{"formula": "MgNiPd6", "sg": "P4/mmm, No. 123", "xc": "r2SCAN", "computed band gap [eV]": 0.00}
{"formula": "KBe2InF8", "sg": "C2/m", "xc": "HSE06", "computed band gap [eV]": 7.34}